Simulation summary

Task: estimate the PBE result for TiHfCN (#156).
Answer: density of states within about 0.2 eV of the Fermi energy 0.581 states/eV per atom and average band velocity magnitude at EF 3.155 10⁵ m/s

Q: What does PBEsol give for hexagonal molybdenum phosphide (under 8 GPa)?
A: The density of states within about 0.2 eV of the Fermi energy is 0.358 states/eV per atom, the average band velocity magnitude at EF is 6.663 10⁵ m/s, the directionally averaged bare plasma frequency is 5.742 eV, the unscreened plasma energy in the basal plane is 5.430 eV, the intraband plasma energy for polarisation parallel to the c axis is 6.322 eV and the direction-averaged ρλ is 10.81 10⁻¹⁶ Ω m².